Computed values

r²SCAN predicts that Sc2Ni2Sn (P4/mbm) has a calculated band gap of 0.00 eV.
r2SCAN+rVV10 predicts that Dy5Pb3N (P6_3/mcm) has an average volume per atom of 24.7 Å^3/atom.
r²SCAN predicts that the (10-1) surface of SiTeS (C2/m) has a specific surface energy of 0.04 J/m².
a constant relaxation time in r2SCAN with spin-orbit coupling gives half-Heusler TiPdSn (F-43m) (temperature: 300, doping: 20) a CRTA Seebeck coefficient α at an n-type carrier density of 10²⁰ cm⁻³ and 300 K of -211 μV K⁻¹ and a p-type Seebeck coefficient S (CRTA, p = 10²⁰ cm⁻³, T = 300 K) of 247 μV K⁻¹.